Simulation summary

r2SCAN gives GeS [F-43m, cubic] (remark: doubtful: it includes the strain energy of another functional's geometry) a ΔEf of 0.14 eV per atom. As measured, GeS (Pnma) has a formation enthalpy of -69 kJ/mol (298 K).
SevenNet-l3i5 (machine-learned potential) predicts that Fe2STe [P-6m2, hexagonal] (remark: doubtful: it relaxed to a cell whose proportions differ from the given one's by over 8%) has a ΔEf of 0.00 eV per atom.
PBE predicts that dolomite-type BaB2SnO6 has a ΔEf of -2.37 eV per atom.
r2SCAN predicts that Ga4As3 [R-3m, rhombohedral] (remark: doubtful: it includes the strain energy of another functional's geometry) has a ΔEf of -0.05 eV per atom.
PBEsol predicts that beta-Mg3As2 [P-3m1] has a ΔEf of -0.61 eV per atom. Experiment gives Mg3As2 (phase not stated) a formation enthalpy of -440 kJ/mol (298 K, Knudsen effusion mass spectrometry).
MACE-MPA-0 (machine-learned potential) gives CeAsO [P4/nmm, tetragonal] a ΔEf of -2.19 eV per atom.
WC predicts that Sr2ZrNbO6 [P4/mmm] (remark: doubtful: it includes the strain energy of another functional's geometry) has a ΔEf of -3.23 eV per atom.
PBEsol predicts that SnCSi [P3m1, trigonal] has a ΔEf of 0.99 eV per atom.
PBEsol predicts that LaSbFe2O6 [R32, rhombohedral] has a ΔEf of -1.83 eV per atom.
r2SCAN gives TiNbCo6 [P4/mmm] a ΔEf of -0.05 eV per atom.
PBEsol gives NbTa2P3 [P-62m, hexagonal] a ΔEf of -0.43 eV per atom.
r2SCAN+D4 predicts that AlGa4InP6 [R3, rhombohedral] has a ΔEf of -0.51 eV per atom.
r2SCAN predicts that Ni3CoTi4Si4 [Pm, monoclinic] has a ΔEf of -0.84 eV per atom.
AM05 predicts that Sn2Cu3Sb2 [Cm, monoclinic] (remark: doubtful: it includes the strain energy of another functional's geometry) has a ΔEf of 0.02 eV per atom.
PBEsol gives SnGeSi6 [P1] (P1 order with 56% unlike pairs) (remark: doubtful: it includes the strain energy of another functional's geometry) a ΔEf of 0.08 eV per atom.
SevenNet-l3i5 (machine-learned potential) predicts that Ni2Al5 [P63/mmc] has a ΔEf of -0.45 eV per atom.
PBEsol gives AlCrTiC [P-3m1, trigonal] (P3m1 ordered phase, 17% dissimilar pairs) a ΔEf of -0.47 eV per atom.
PBE gives NbN [Fm-3m, cubic] a ΔEf of -1.00 eV per atom. Experiment gives NbN (hexagonal) a formation enthalpy of -55.9 kcal/mol, or -1.21 eV/atom (298 K).
PBEsol gives TiHfSnPbO6 [F-43m, cubic] a ΔEf of -2.47 eV per atom.
MACE-MPA-0 (machine-learned potential) predicts that Ta2NbSi6 [C222, orthorhombic] has a ΔEf of -0.51 eV per atom.
PBE gives NiMnAs2 [P-3m1, trigonal] (remark: not the ground state) a ΔEf of -0.27 eV per atom.
PBEsol gives WTiO5 [Pmn2_1, orthorhombic] (remark: doubtful: it includes the strain energy of another functional's geometry) a ΔEf of -2.50 eV per atom.
rSCAN predicts that Al4CdMgO8 [F-43m, cubic] (remark: doubtful: it includes the strain energy of another functional's geometry) has a ΔEf of -3.02 eV per atom.
vdW-DF-cx predicts that Ge2Sb2Se2Te3 [Cm, monoclinic] (remark: doubtful: it includes the strain energy of another functional's geometry) has a ΔEf of -0.10 eV per atom.